Calculated properties

compound & space group & functional & remark & excess enthalpy over a mechanical mixture of P2/m HfSnS₄ and P2/m HfSnTe₄ [meV per atom] \\
\hline
HfSnTe₂S₂ & P2/m & DFT (LDA) & doubtful: it includes the strain energy of another functional's geometry & -19.08 \\